Calculated properties

When osmium hopping between interstitial positions in NbB$_2$ (niobium boride) (P6/mmm) is calculated with r2SCAN, the local magnetic moment on Os in the most stable configuration is 0 μB, the ground-state relaxation volume is 25.5 Å3 and the shortest Os–B interatomic distance in the most stable configuration is 1.99 angstrom.